First-principles data

L12 La3In (Pm-3m, No. 221), (111) slab, 14.7 Å slab by DFT-r2SCAN -> work function 3.04 eV
ordered Hf0.5Zr0.5O2 (Pc, No. 7), V_O⁰ (site 4 of 4), 24 atoms per supercell, pure elements as reference by PW91 (remark: doubtful: it includes the strain energy of another functional's geometry) -> formation energy 6.34 eV
TlGaSeTe (P3m1, No. 156), two-dimensional crystal, layer number N = 1 by DFT-HSE06 (remark: doubtful) -> ionization potential 5.54 eV
indium phosphide (InP), slab cut parallel to the (110) plane, approx. thickness 8 Å, Sb instead of the outermost P by DFT (LDA) -> ionization potential 4.45 eV